DFT results

compound	space group	functional	Ni-site V_zz [×10²¹ V/m²]	EFG asymmetry parameter η at the Ni site	abs(C_Q) for Ni [MHz]	highest NQR transition frequency for Ni [MHz]	Sb-site V_zz [×10²¹ V/m²]	EFG asymmetry parameter η at the Sb site
Ni2Y5Sb	#140	DFT (r2SCAN)	2.99	0.96	11.7	6.69	0.85	0.00